DFT results

| Crystal | System | Theory | Remark | ε(0/-1) − E_VBM, Si0.75Ge0.25 [eV] |
|---|---|---|---|---|
| H interstitial at the SiO2/Si0.75Ge0.25(110) interface (Si0.75Ge0.25 strained to Si) | z = 0.4 Å into a-SiO2 (z = 0 at interface 1), nearest bonded atoms 1 Si at q = +1 and 1 Si at q = -1 | DFT (r2SCAN) | one site in one model; one charge is only metastable; its rebonding leaves an atom further out short of a bond; the same calculation in HSE06 missed its lab check | -0.21 |